{"compound": "orthorhombic Co₁₂Mo₂WNb", "space_group": "Imm2", "method": "r2SCAN+rVV10", "density of states within about 0.4 eV of the Fermi level [states/eV per atom]": 0.643, "spin polarisation near the Fermi level [%]": -4.14, "largest spin moment on one atom [μB]": 0.755}
{"compound": "tetragonal Pd₂CaGeSi", "space_group": "P4/nmm", "system": "neutral germanium on the palladium site (GePd) (4-fold site), 40-atom cell", "method": "optB88-vdW", "density of states within about 0.4 eV of the Fermi level [states/eV per atom]": 0.437}
{"compound": "orthorhombic Ta₃ZrC₄", "space_group": "Pmmm", "system": "hafnium at the zirconium position (HfZr), 1 in 4", "method": "DFT (r2SCAN)", "density of states within about 0.4 eV of the Fermi level [states/eV per atom]": 0.305}
{"compound": "Y2Ir3Ga", "space_group": "R-3m", "method": "DFT (r2SCAN)", "density of states within about 0.4 eV of the Fermi level [states/eV per atom]": 0.592}